When a Zn atom (bonded to 5 O; to 4 O without the defect; 2.99 Å from the defect) at an O vacancy with one H 4.2 Å away (charge -1; as H on metal; the missing O was bonded to 2 In and 2 Zn; the metals nearest to the vacant site are In at 1.6 Å, Zn at 2.0 Å, Zn at 2.5 Å, In at 3.1 Å and Zn at 3.3 Å) in amorphous indium-zinc oxide (1:2 In:Zn) is calculated with HSE06 on r²SCAN geometries (remark: such values missed their lab check; a learned potential made the glass; it may ionize in a larger cell; metals trap two of the electrons, and in HSE06 such forms are almost never as stable as charge +1), the zinc-67 quadrupolar coupling C_Q is 23.8 MHz.

We ran r²SCAN with semicore states on a Zn atom (bonded to 5 O at 2.02 to 2.13 Å) in amorphous indium-zinc oxide (1:3 In:Zn) (undefected host, quenched structure no. 5) (remark: such values missed their lab check; a learned potential made the glass; the sign means little, as η is near 1) and found that its zinc-67 quadrupolar coupling C_Q is 5.8 MHz.

We ran LAK on r²SCAN geometries on a Zn atom (bonded to 4 O; to 3 O without the defect; 2.38 Å from the defect) at interstitial H (charge -1; as a hydroxyl; nearest metals Zn at 2.4 Å, Zn at 2.5 Å, In at 2.6 Å, Ga at 2.9 Å and Ga at 3.3 Å) in a-InGaZnO (In:Ga:Zn = 2:3:1) (remark: such values missed their lab check; a learned potential made the glass; metals trap two of the electrons, and in HSE06 such forms are almost never as stable as charge +1; includes a lasting rearrangement of the glass) and found that its zinc-67 quadrupolar coupling C_Q is 29.0 MHz.

We ran LAK on r²SCAN geometries on a Zn atom (bonded to 4 O at 1.92 to 2.00 Å) (the higher in coupling of 2 such) in amorphous indium-zinc oxide (1:5 In:Zn) (undefected host, quenched structure no. 5) (remark: such values missed their lab check; a learned potential made the glass) and found that its zinc-67 quadrupolar coupling C_Q is 12.5 MHz.

When a Zn atom (bonded to 4 O and 1 H; to 5 O without the defect; 2.15 Å from the defect) at an O vacancy holding one H (charge -1; as H on metal; the missing O was bonded to 2 In and 2 Zn; nearest metals Zn at 1.8 Å, In at 1.8 Å, Zn at 2.3 Å, In at 2.3 Å and Zn at 3.3 Å) in amorphous In-Zn oxide (In:Zn = 2:1) is calculated with r2SCAN meta-GGA (remark: such values missed their lab check; a learned potential made the glass; the structure isn't a minimum in HSE06; it may ionize in a larger cell; metals trap two of the electrons, and in HSE06 such forms are almost never as stable as charge +1), the zinc-67 quadrupolar coupling C_Q is 24.4 MHz and the asymmetry parameter of the nuclear quadrupole interaction is 0.36.

We ran r²SCAN with semicore states on a Zn atom (bonded to 4 O at 1.93 to 2.01 Å) in amorphous gallium-zinc oxide (1:5 Ga:Zn) (undefected host, quenched structure no. 7) (remark: such values missed their lab check; a learned potential made the glass) and found that its zinc-67 quadrupolar coupling C_Q is 27.6 MHz.

We ran HSE06 on r²SCAN geometries on a Zn atom (bonded to 3 O; 3.83 Å from the defect) at an O vacancy (charge +2; the missing O was bonded to 1 In and 2 Zn; nearest metals Zn at 2.0 Å, Zn at 2.1 Å, In at 2.2 Å, Zn at 3.4 Å and Zn at 3.6 Å) in amorphous indium-zinc oxide (1:1 In:Zn) (remark: such values missed their lab check; a learned potential made the glass) and found that its zinc-67 quadrupolar coupling C_Q is 55.2 MHz.

When a Zn atom (bonded to 4 O; 3.80 Å from the defect) at an O vacancy holding one H (charge -1; as H on metal; the missing O was bonded to 3 In; nearest metals In at 2.1 Å, In at 2.6 Å, In at 2.6 Å, Ga at 2.6 Å and Ga at 3.1 Å) in a-InGaZnO (In:Ga:Zn = 2:1:3) is calculated with LAK on r²SCAN geometries (remark: such values missed their lab check; a learned potential made the glass; the structure isn't a minimum in HSE06; it may ionize in a larger cell; metals trap two of the electrons, and in HSE06 such forms are almost never as stable as charge +1), the zinc-67 quadrupolar coupling C_Q is -18.0 MHz.

When a Zn atom (bonded to 5 O; to 4 O without the defect; 3.60 Å from the defect) at interstitial H (charge -1; as H on metal; nearest metals Ga at 1.6 Å, Zn at 1.7 Å, Zn at 2.7 Å, Ga at 2.7 Å and Ga at 3.2 Å) in amorphous gallium-zinc oxide (1:1 Ga:Zn) is calculated with LAK on r²SCAN geometries (remark: such values missed their lab check; a learned potential made the glass; usually not the lowest form at this charge; includes a lasting rearrangement of the glass), the zinc-67 quadrupolar coupling C_Q is 17.0 MHz.

We ran HSE06 on r²SCAN geometries on a Zn atom (bonded to 4 O; 3.70 Å from the defect) at interstitial H (charge -1; as H on metal; nearest metals Zn at 1.6 Å, Ga at 1.9 Å, Ga at 2.7 Å, Zn at 2.7 Å and Zn at 3.6 Å) in a-InGaZnO (In:Ga:Zn = 1:3:2) (remark: such values missed their lab check; a learned potential made the glass; usually not the lowest form at this charge) and found that its zinc-67 quadrupolar coupling C_Q is -14.5 MHz.

We ran LAK on r²SCAN geometries on a Zn atom (bonded to 4 O; 2.93 Å from the defect) at interstitial H (charge -1; as H on metal; nearest metals Ga at 1.5 Å, Ga at 2.6 Å, Zn at 2.9 Å, Zn at 3.0 Å and Ga at 3.1 Å) in amorphous gallium-zinc oxide (1:2 Ga:Zn) (remark: such values missed their lab check; a learned potential made the glass; usually not the lowest form at this charge; includes a lasting rearrangement of the glass) and found that its zinc-67 quadrupolar coupling C_Q is 26.3 MHz.

We ran r2SCAN meta-GGA on a Zn atom (neighbours O at 1.83, 2.02, 2.07 and 2.07 Å; nearest metal Zn at 2.60 Å; 2.44 Å from the defect) at interstitial H (charge +1; as a hydroxyl; nearest metals Zn at 2.4 Å, Zn at 2.4 Å, Zn at 2.5 Å, Zn at 2.7 Å and In at 2.7 Å) in a-InGaZnO (In:Ga:Zn = 1:1:4) (remark: such values missed their lab check; a learned potential made the glass; the sign means little, as η is near 1) and found that its zinc-67 quadrupolar coupling C_Q is 28.8 MHz and its asymmetry parameter of the nuclear quadrupole interaction is 0.96.

When a Zn atom (bonded to 6 O; to 5 O without the defect; 3.52 Å from the defect) at interstitial H (charge -1; as a hydroxyl; nearest metals Ga at 2.3 Å, Ga at 2.6 Å, Ga at 2.7 Å, Zn at 3.0 Å and Ga at 3.2 Å) in amorphous gallium-zinc oxide (5:1 Ga:Zn) is calculated with HSE06 on r²SCAN geometries (remark: such values missed their lab check; a learned potential made the glass; metals trap two of the electrons; includes a lasting rearrangement of the glass), the zinc-67 quadrupolar coupling C_Q is -33.3 MHz.

When a Zn atom (bonded to 4 O at 1.91 to 2.01 Å) in amorphous gallium-zinc oxide (2:1 Ga:Zn) (undefected host, quenched structure no. 6) is calculated with r²SCAN with semicore states (remark: such values missed their lab check; a learned potential made the glass), the zinc-67 quadrupolar coupling C_Q is -13.6 MHz.

We ran r2SCAN meta-GGA on a Zn atom (bonded to 4 O; to 5 O without the defect; 2.58 Å from the defect) at an O vacancy with one H 4.0 Å away (charge -1; as H on metal; the missing O was bonded to 2 Ga and 2 Zn; the metals nearest to the vacant site are Ga at 1.3 Å, Zn at 1.8 Å, Zn at 2.0 Å, Zn at 3.1 Å and Ga at 3.6 Å) in a-InGaZnO (In:Ga:Zn = 1:3:6) (remark: such values missed their lab check; a learned potential made the glass; metals trap two of the electrons, and in HSE06 such forms are almost never as stable as charge +1; includes a lasting rearrangement of the glass) and found that its zinc-67 quadrupolar coupling C_Q is 29.7 MHz and its asymmetry parameter of the nuclear quadrupole interaction is 0.34.

When a Zn atom (bonded to 5 O; 3.50 Å from the defect) at interstitial H (charge -1; as H on metal; nearest metals Ga at 1.7 Å, Zn at 1.7 Å, Ga at 2.4 Å, In at 2.9 Å and In at 2.9 Å) in amorphous In-Ga-Zn oxide (In:Ga:Zn = 3:2:1) is calculated with r2SCAN meta-GGA (remark: such values missed their lab check; a learned potential made the glass; usually not the lowest form at this charge), the zinc-67 quadrupolar coupling C_Q is 4.5 MHz and the asymmetry parameter of the nuclear quadrupole interaction is 0.53.